According to r2SCAN ΔSCF on r2SCAN+rVV10 geometries, an O atom (bonded to C and Si, and to Mo of the surface; one of 3 alike) of intact adsorbed Si(nPr)(OMe)3 on bare Mo(110) slab (coverage 0.65 per nm²) (remark: not checked against measurements; at best metastable, as a reacted form is lower) has a core-level O 1s binding-energy shift (relative to O bonded to C and Si in gaseous Si(nPr)(OMe)3, after adding the adsorbate-free surface's work function) of 0.36 eV, an initial-state part of the O 1s shift (relative to O bonded to C and Si in gaseous Si(nPr)(OMe)3, after adding the adsorbate-free surface's work function) of 2.96 eV and a final-state (screening) part of the O 1s shift (relative to O bonded to C and Si in gaseous Si(nPr)(OMe)3, after adding the adsorbate-free surface's work function) of -2.60 eV.

At the optB88-vdW on rev-vdW-DF2 geometries level, an ordered monolayer of the sulfonic acid C4H10O3S (R-SO3H → RSO3* + ½ H2, R = butyl) on adsorbate-free Ir(111) surface (3.93 molecules per nm², 1 per cell) (remark: not checked against measurements; noisy by about 0.05 eV) shows a bare-substrate work function of 5.77 eV.

According to r2SCAN+rVV10, the etch step (*Ge)2(*GeH)Ge(OH) + HF(g) + HF(g) → (*Ge)(*GeH)GeF(OH) + *GeH + HF(g) (HF breaking the Ge-Ge back bond, with a second HF as the proton's relay) on Ge(100)-(2×1) saturated with coadsorbed OH and H (one of each per dimer, OH in a same-side arrangement along the row) (at the Ge that starts bonded to O at 1.80, Ge at 2.44, Ge at 2.45 and Ge at 2.52 Å, whose 2.44 Å bond breaks, 1.28 nm² cell) (remark: not checked against measurements) has a co-adsorption energy of the two reactant molecules (negative if bound) of -1.70 eV, a ΔE (separated reactants → separated products) of -0.13 eV, an energy of the separated products relative to the separated reactants for the best site found of -0.19 eV, a reaction energy from separated reactants to adsorbed products of -0.76 eV and an energy required to desorb the volatile reaction product of 0.63 eV.

At the LAK on r2SCAN geometries level, an In atom (bonded to 4 O; 3.82 Å from the defect) at an O vacancy with one H 2.7 Å away (charge -1; as H on metal; the missing O was bonded to 3 In and 1 Zn; the metals nearest to the vacant site are In at 1.5 Å, In at 2.1 Å, Zn at 2.2 Å, In at 2.4 Å and In at 3.7 Å) in In-Zn-O in the amorphous phase (In:Zn at. ratio 2:1) (remark: such values missed their lab check, which had only other elements; a learned potential made the glass; it may ionize in a larger cell; metals trap two of the electrons, and in HSE06 such forms are almost never as stable as charge +1; the sign means little, as η is near 1) shows a ¹¹⁵In NQCC (C_Q) of -245 MHz.

At the PBE0-D3(BJ)/SMD//B3LYP-D4 level, the aqueous cleavage of the Si-Si bond of SiF3-Si(SiH3)2GeH3 (a cluster model of SiGe) by water (3 further explicit waters, in pure water, associative path) (remark: this method missed its lab check) shows a ΔG‡(25 °C, largest rise from reactants or any earlier minimum) of 71.8 kJ mol⁻¹ and a log10 of the per-bond transition state theory rate in s⁻¹ at 25 °C in pure H2O of 0.2.

At the r2SCAN+rVV10 level, (Ca, Ta):HfO$_{2}$, antipolar orthorhombic Pbca, Ca/(all cations) = 6.25%, Ta/(all cations) = 12.5% (stress-free, one quasi-random Hf26Ta4Ca2O64 cell) shows an effective coordination number of Ta of 6.6, a mean bond length at Ta sites of 2.045 Å, an effective coordination number of Hf of 6.8, a mean bond length at Hf sites of 2.131 Å, an effective coordination number of Ca of 6.7 and a mean bond length at Ca sites of 2.290 Å.

At the DFT-HSE06 level, Hf$_\text{Zr}$-Ti$_\text{Zr}$ in monoclinic ZrO$_{2}$ (space group P2$_{1}$/c) (charge -2, spin 1, about C1 symmetry, nucleus: O with 2 Zr at 2.11 to 2.23 Å, 1 Hf at 2.15 Å and 1 Ti at 2.25 Å, 2.25 Å from the atom with the most spin) shows an oxygen-17 hyperfine interaction tensor eigenvalue closest to zero of -1.27 MHz, a ¹⁷O principal hyperfine coupling constant (middle by magnitude) of 2.01 MHz, a ¹⁷O principal hyperfine coupling constant (largest in magnitude) of 3.38 MHz and a core-polarization contribution to the ¹⁷O isotropic hyperfine coupling constant of 0.38 MHz.

At the DFT-r2SCAN level, a missing aluminum atom near the interface of Al$_{0.5}$Ga$_{0.5}$N coherently grown on GaN(0001) (1.0 Å into the Al0.5Ga0.5N from interface 2, the N face, (000-1), of GaN against Al0.5Ga0.5N, at a site bonded to 4 N, Fermi level at the VBM of GaN, against fcc Al) (remark: one site in one model; a broken-symmetry spin state; not checked against measurements) shows a defect formation energy in charge state +1 of 9.42 eV.

At the r2SCAN+rVV10 level, a single Nb adatom on monolayer 1T-HfS2 (unreacted with the surface) (remark: this method missed its lab check) shows an adsorption energy relative to the isolated gas-phase atom (positive = exothermic) of 4.46 eV.

According to r2SCAN+rVV10, CHF$_{3}$ on the bare tantalum (110) surface (coverage 0.81 per nm², intact) (remark: this method missed its lab check) has an adsorption energy (negative if bound) of -0.22 eV.

According to r2SCAN on HSE06 geometries, Cd on Ge's site in rutile GeO2 (space group P42/mnm) (charge -1, spin 1/2, about D2h symmetry, nucleus: Ge with 6 O at 1.87 to 1.91 Å, 5.76 Å from the atom with the most spin, mean of 2 alike) has a net unpaired spin inside the atomic Voronoi polyhedron of 0.000 electrons.

At the DFT-r2SCAN level, F$_\text{O}$-Si$_\text{Y}$ in cubic Y$_{2}$O$_{3}$ (charge -2, C1 symmetry, local vibrational mode: the highest of 2 found about its light atoms, mainly a stretch of O-Si) (remark: the structure may be metastable in r2SCAN) shows a modal KE fraction (O neighbour, 1.77 Å from defect Si) of 0.50, a fractional contribution of the defect's silicon atom to the kinetic energy of the mode of 0.18 and a fraction of the mode's kinetic energy on a nearby O atom of 0.06.

According to optB88-vdW on rev-vdW-DF2 geometries, an ordered monolayer of the aminosilane C15H35NOSi (O-H* + R-SiMe2(NMe2) → O-SiMe2R* + HNMe2, R = 11-hydroxyundecyl) on β-Si$_{3}$N$_{4}$(0001) surface with 6.0 OH/nm² and 6.0 NH/nm² (2 molecules per nm², 1 per cell) (remark: this kind of calculation missed its lab check; such changes were mostly too negative) has a work function change upon coating (vacuum level shift, no band bending) of -1.58 eV.

According to DD-r2SCAN, B$_\text{Ga}$-Ca$_\text{Ga}$ in gallium nitride (GaN) (net spin 2 μB at charge +1 and 1 μB at charge 0) (remark: the same atoms are lower as another defect) has a (0/+) charge transition level above the VBM of 0.33 eV and a (0/+) charge transition level below the CBM of 3.36 eV.

According to B3LYP-D4/C-PCM, the first intermediate in the aqueous cleavage of the Si-As bond of SiH2(OH)-AsH2 (a cluster model of arsenic-doped silicon) by acid hydrolysis with H3O⁺ (3 further explicit waters, etchant at 1 mol/L, associative path; at this point: with the bond whole) has a Si–As(leaving group) distance of 2.412 Å.

At the r2SCAN ΔSCF on r2SCAN+rVV10 geometries level, a C atom (bonded to H and 2 C, and to O of the surface) of intact adsorbed CpH on O-precovered Ru(0001) (0.25 ML, hcp sites, 2×2) (coverage 0.99 per nm²) (remark: not checked against measurements; a bond of the surface opens) shows a core-level C 1s binding-energy shift (relative to C bonded to H and 2 C in gaseous CpH, 1.35 and 1.49 Å from its heavy neighbours, after adding the adsorbate-free surface's work function) of 0.86 eV, an initial-state part of the C 1s shift (relative to C bonded to H and 2 C in gaseous CpH, 1.35 and 1.49 Å from its heavy neighbours, after adding the adsorbate-free surface's work function) of 2.92 eV and a final-state (screening) part of the C 1s shift (relative to C bonded to H and 2 C in gaseous CpH, 1.35 and 1.49 Å from its heavy neighbours, after adding the adsorbate-free surface's work function) of -2.06 eV.

According to B3LYP-D4/C-PCM, SiF$_{3}$-NHSiH$_{3}$ + H$_{3}$O⁺ (aq), TS3 of acid hydrolysis of Si-N, silicon nitride cluster model (1 further explicit water, etchant at 1 mol/L, associative path; at this point: Si-N breaks and 2 H transfers) has a Si–N(leaving group) distance of 2.960 Å and a magnitude of the unstable-mode frequency of 97 cm^-1.

At the PBEsol (partly with r2SCAN force constants) + T-matrix and Boltzmann transport level, a F$_\text{i}$ center in monoclinic HfO$_{2}$ (charge -1, no free-carrier scattering, 1e20 defects/cm³) (remark: the same calculation in r2SCAN missed its lab check on dopants that give free carriers; the defect's scattering is probably a little low; the host's anharmonic force constants fit less well than usual) shows an average phonon-defect scattering rate at 1.5 THz of 11 ns⁻¹, an average phonon-defect scattering rate at 2 THz of 57 ns⁻¹, an average phonon-defect scattering rate at 3 THz of 54 ns⁻¹, an average phonon-defect scattering rate at 4 THz of 55 ns⁻¹, an average phonon-defect scattering rate at 6 THz of 88 ns⁻¹ and an average phonon-defect scattering rate at 8 THz of 91 ns⁻¹.

At the harmonic transition-state theory on optB88-vdW//rev-vdW-DF2 level, SiBrCl(ads) → SiCl(ads) + Br(ads) on clean Si-terminated ZrSi$_{2}$(021), axes c < a < b (remark: the same calculation in rev-vdW-DF2 missed its lab check on barriers) shows a log₁₀ of the forward rate constant k$_{f}$ (s⁻¹) at 200 °C of 9.6, a log₁₀ of the forward rate constant k$_{f}$ (s⁻¹) at 300 °C of 10.1, a log₁₀ of the forward rate constant k$_{f}$ (s⁻¹) at 400 °C of 10.4 and a log10 of the reverse reaction rate per site in s⁻¹ at unit coverages and 300 °C of 2.7.

At the LAK on r2SCAN geometries level, an O atom (bonded to 1 Ga and 2 Zn; 3.43 Å from the defect) at interstitial H (charge +1; as a hydroxyl; nearest metals Zn at 2.4 Å, Zn at 2.5 Å, Ga at 2.6 Å, Zn at 2.7 Å and Ga at 3.4 Å) in Ga-Zn-O in the amorphous phase (Ga:Zn at. ratio 1:2) (remark: such values missed their lab check; a learned potential made the glass; includes a lasting rearrangement of the glass) shows a ¹⁷O C_Q of 5.09 MHz.

According to DFT-r2SCAN, an In atom (bonded to 6 O at 2.10 to 2.56 Å) in In-Ga-O in the amorphous phase (In:Ga at. ratio 2:1) (defect-free, quenched sample 7) (remark: such values missed their lab check, which had only other elements; a learned potential made the glass; the sign means little, as η is near 1) has a ¹¹⁵In NQCC (C_Q) of 221 MHz and a quadrupole asymmetry parameter η of 0.92.

At the transition-state theory on r2SCAN+rVV10 level, the reaction NH2* → NH* + H* (decomposition of an adsorbed fragment; the group's H moves to a surface Si atom that is two bonds from its site, and its N atom bonds to a surface Si atom that is bonded to its site) at the two atoms of one dimer (Si-NH2 and Si-H) on Si(001) 2×1 surface without co-adsorbates (2.36 nm² cell) (remark: this method missed its lab check on barriers; a spin crossing wasn't calculated; its electronic state is in doubt) shows a log10 of the rate constant in s⁻¹ at 400 °C of -2.0, a log10 of the rate constant in s⁻¹ at 600 °C of 1.4, a log10 of the rate constant in s⁻¹ at 800 °C of 3.5 and a log10 of the rate constant in s⁻¹ at 1000 °C of 5.0.

According to DD-r2SCAN + one-dimensional multiphonon theory with HSE06 coupling, In on Al's site in alpha-Al2O3 (space group R-3c) (net spin 1 μB at charge -1 and 0 μB at charge -2) (remark: one charge is never the lowest (negative U); such values missed their lab check badly, and real capture can be far faster) has a direct multiphonon-emission cross section for conduction-band electron capture at 300 K, q = -1 of 1.9e-15 cm².

According to DFT-PBEsol, layered hexagonal (held flat) ZnO with Cd on 8.33% of the cation sites (clamped to the wurtzite phase's (0001) plane at +3% biaxial strain, one quasi-random Zn44Cd4O48 cell) (remark: not checked against measurements) has an a-axis lattice constant of 3.357 Å and a c of 4.693 Å.